First-principles data

crystal & space group & theory & result \\
\hline
C$_{16}$H$_{11}$Cl$_2$NO$_4$ & P$\bar{1}$ & r²SCAN+rVV10 & effective electron mass along a direction 2° from [010] 6.5 m_0; electron effective mass at 7° from the normal to the bc plane 19 m_0 \\
Ti-Ta-Zn compound TiTaZn$_2$ & P4/mmm & r2SCAN & elastic constant C$_{11}$ 263 GPa; elastic constant C$_{12}$ 68.3 GPa; elastic constant C$_{13}$ 107 GPa; elastic constant C$_{33}$ 191 GPa; elastic constant C$_{44}$ 123 GPa; elastic constant C$_{66}$ 41.7 GPa \\
HfNbCoSi$_2$ (hafnium niobium cobalt silicide) & C2/m & r2SCAN & total DOS at the Fermi energy calculated with SOC 0.47 per eV per atom; cohesive energy E$_c$ including the spin-orbit interaction 6.02 eV per atom \\
C14H10CuN2O11Sr & P-1 & r²SCAN+rVV10 & avg. Bader charge (Sr) 1.72 e; avg. Bader charge (Cu) 1.21 e; avg. Bader charge (C) 0.66 e; avg. Bader charge (O) -1.26 e; avg. Bader charge (N) -1.31 e; avg. Bader charge (H) 0.43 e \\
Zr$_6$Sn$_2$P (zirconium tin phosphide) & P$\bar{6}$2m & r2SCAN & interband imaginary permittivity ε″ at 3 eV 16; interband imaginary permittivity ε″ at 5 eV 7.5 \\
Sr-Mg-Ir-Zn compound SrMgIrZn$_2$ & P4/mmm & r2SCAN & closest Ir–Zn contact distance 2.43 Å; closest Mg–Ir contact distance 2.44 Å; closest Sr–Mg contact distance 3.44 Å \\
C$_{14}$H$_{16}$N$_{10}$O$_8$S$_2$ & P$\bar{1}$ & r²SCAN+rVV10 & closest H–N contact distance 1.05 Å; closest C–H contact distance 1.08 Å; closest O–N contact distance 1.23 Å; closest C–N contact distance 1.30 Å; closest C–O contact distance 1.35 Å; NN C–C separation 1.39 Å \\
CaMg$_2$Cl$_6$·12H$_2$O & R$\bar{3}$ & r²SCAN+rVV10 & energy separation ΔE to the next valence band 0.00 eV \\